First-principles data

Ru3RhAl4 in P4/mmm, P4/mmm order with 50% unlike pairs
functional: LDA (VWN)
remark: doubtful: it includes the strain energy of another functional's geometry
energy relative to the ordered Im-3m structure: -4.149 meV/atom